r²SCAN+rVV10 gives a (001)-oriented surface of K$_2$CdSb(SH)S$_3$ in P-1, #2 (H termination above S, K and Cd, from the bulk band edges) an electron affinity χ of 2.52 eV.
r²SCAN gives the (301) surface of Ag2PdF4 in I4/mmm (ending in AgF2 over Pd, from the bulk band edges) an electron affinity χ of 4.34 eV.
r²SCAN predicts that a (101)-oriented surface of AgNb$_3$O$_8$ in Ibam, #72 (half a plane of O termination above 2 O, from the bulk band edges) has an electron affinity χ of 5.05 eV.
r²SCAN predicts that a (111)-oriented surface of Ba$_2$Cu$_2$O$_3$ in C2/m, #12 (O termination above Cu, from the bulk band edges) has an electron affinity χ of 1.59 eV.
HSE gives a (010)-oriented surface of Pr(SO$_4$)Cl in P2$_1$/c, #14 (Pr termination above O, from the bulk band edges) (remark: 4f levels left out) an electron affinity χ of 1.04 eV.
r²SCAN+rVV10 gives the (001) surface of SrLaAgSeS2 in Cmcm (ending in half a plane of SrAgSe over S, from the bulk band edges) an electron affinity χ of 3.35 eV.
r²SCAN+rVV10 predicts that a (001)-oriented surface of Bi$_3$PS$_3$ in P2$_1$/m, #11 (Bi termination above 2 S, from the bulk band edges) has an electron affinity χ of 4.40 eV.
r²SCAN+U gives a (100)-oriented surface of Ti$_2$VO$_6$ in P4$_2$/mnm, #136 (3 O termination above Ti$_2$V, from the bulk band edges) an electron affinity χ of 5.59 eV.
r²SCAN gives a (001)-oriented surface of cesium azidotetrazolate (CsCN$_7$) in P2$_1$2$_1$2$_1$, #19 (N termination above N, from the bulk band edges) an electron affinity χ of 2.84 eV.
r²SCAN+rVV10 predicts that a (001)-oriented surface of anti-Ruddlesden-Popper Ca$_4$Sb$_2$O in I4/mmm, #139 (Ca termination above Sb, from the bulk band edges) has an electron affinity χ of 2.76 eV.
r²SCAN+U predicts that a (0001)-oriented surface of BaSrFe$_4$O$_8$ in P-31m, #162 (half a plane of BaO$_2$ termination above 2 Fe, from the bulk band edges) has an electron affinity χ of 1.68 eV.
In the lab, MoO3 (Pnma) shows an electron affinity of 6.4 eV. HSE gives a (11-20)-oriented surface of molybdic oxide (MoO$_3$) in R3c, #161 (2 O termination above O, from the bulk band edges) an electron affinity χ of 6.01 eV.